First-principles data

| crystal | system | method | remark | result |
|---|---|---|---|---|
| dried amorphous SiO2 surface with strained, exposed Si and a free OH density of 1.4 nm⁻² | surface Si atom (bonded to 4 O, and to N of the adsorbate; 1.4 Å below the adsorbate-free surface's top heavy atom) beside intact adsorbed ZrCp(NMe2)3, surface coverage 0.69 nm⁻² | HSE06 ΔSCF on r²SCAN+rVV10 geometries | its lab check passed, but had no case like this; one small patch, and a learned potential made the glass; the surface is metastable, as it has a lower form; partly dissociated, with a bond stretched by over 18%; at best metastable, as a reacted form is lower | core-level Si 2p3/2 binding energy (from the vacuum level of the adsorbate-free surface, calibrated to one measured line) 109.02 eV; core-level Si 2p3/2 binding-energy shift (relative to the substrate's own line) 0.17 eV |
| silicon (100) surface in the 2×1 reconstruction with one fluorine atom bonded to each dimer atom | surface Si atom (bonded to F, and to 2 F and N of the adsorbate; 0.4 Å below the adsorbate-free surface's top heavy atom) beside reacted NF3 (split into N (on Si) and 3 × F (on Si)), surface coverage 0.85 nm⁻² | HSE06 ΔSCF on r²SCAN+rVV10 geometries | other products may be lower | core-level Si 2p3/2 binding energy (from the vacuum level of the adsorbate-free surface, calibrated to one measured line) 109.85 eV; core-level Si 2p3/2 binding-energy shift (relative to the substrate's own line) 4.13 eV |
| clean β-Si3N4(10-10) surface | surface Si atom (bonded to 3 N, and to Br of the adsorbate; 0.2 Å above the adsorbate-free surface's top heavy atom) beside intact adsorbed HBr, surface coverage 0.76 nm⁻² | HSE06 ΔSCF on r²SCAN+rVV10 geometries | its lab check passed, but had no case like this; at best metastable, as a reacted form is lower | core-level Si 2p3/2 binding energy (from the vacuum level of the adsorbate-free surface, calibrated to one measured line) 108.41 eV; core-level Si 2p3/2 binding-energy shift (relative to the substrate's own line) 0.97 eV |
| bare Si0.5Ge0.5(100), with buckled dimers (p(2×2)) | surface Si atom (bonded to Si and 2 Ge, and to O of the adsorbate; 0.6 Å below the adsorbate-free surface's top heavy atom) beside intact adsorbed O2, coverage 0.82 per nm² | r²SCAN ΔSCF on r²SCAN+rVV10 geometries | one random arrangement of the alloy; at best metastable, as a reacted form is lower | core-level Si 2p3/2 binding energy (from the vacuum level of the adsorbate-free surface, calibrated to one measured line) 104.55 eV; core-level Si 2p3/2 binding-energy shift (relative to the substrate's own line) 0.34 eV; initial-state part of the Si 2p3/2 shift (relative to the substrate's own line) 0.12 eV; final-state (screening) part of the Si 2p3/2 shift (relative to the substrate's own line) 0.22 eV |